Calculated properties

TlCrReO8 (P-3, trigonal) by r²SCAN+rVV10 => total magnetic moment per atom 0.00 μB/atom
Hf2CO (Fd-3m, cubic) by r²SCAN => total magnetic moment per atom 0.00 μB/atom
SnAs3 (R-3m, rhombohedral) by r²SCAN+rVV10 => total magnetic moment per atom 0.00 μB/atom
cubic double perovskite barium holmium tantalate by HSE (remark: 4f moments left out) => total magnetic moment per atom 0.00 μB/atom
NiPt2S6 (P-31m, trigonal) by r²SCAN+rVV10 => total magnetic moment per atom 0.00 μB/atom
GeSO4 (Pnma, orthorhombic) by HSE => total magnetic moment per atom 0.00 μB/atom
Na2ZnSiSe4 (I-42m) by r²SCAN+rVV10 => total magnetic moment per atom 0.00 μB/atom
NaPdSi (P4/nmm, tetragonal) by r²SCAN => total magnetic moment per atom 0.00 μB/atom
IrGa32As7P24 (P-43m, cubic) by r²SCANh => total magnetic moment per atom 0.00 μB/atom
L12 ScPt3 by r²SCAN => total magnetic moment per atom 0.00 μB/atom
Y19Hf2N23 (P4/mmm, tetragonal) by r²SCAN => total magnetic moment per atom 0.00 μB/atom
vysotskite (palladium monosulfide) by HSE => total magnetic moment per atom 0.00 μB/atom
thorium tritelluride (ThTe3) (P2_1/m, monoclinic) by vdW-DF-cx => total magnetic moment per atom 0.00 μB/atom
AuScS2 (R-3m) by r²SCAN => total magnetic moment per atom 0.00 μB/atom
tellurium chloropentafluoride (TeClF5) (P1, triclinic) by r²SCAN+rVV10 => total magnetic moment per atom 0.00 μB/atom
MnNb35N18 (Cm) by GGA-PBEsol => total magnetic moment per atom 0.00 μB/atom